{"formula": "Pd in place of one Si atom in the top plane of the Si-terminated PtSi(011) surface", "case": "axes b < a < c", "xc": "rev-vdW-DF2", "remark": "this method missed its lab check on pure metals", "substitution energy of Pd for Si relative to bulk Pd and bulk Si [eV]": 0.85, "E_segr from a like site at 5.1 Å depth to this site (negative if exothermic) [eV]": -0.09}